With rev-vdW-DF2, we obtain for HCHO adsorbed on CO-precovered Ru(0001) with 9.8 CO per nm² (lateral cell area: 1.02 nm²) a shortest O–Ru bond length between adsorbate and surface of 2.13 Å, a C-H bond length of the adsorbed species of 1.10 Å and a C-O bond length of the adsorbed species of 1.23 Å.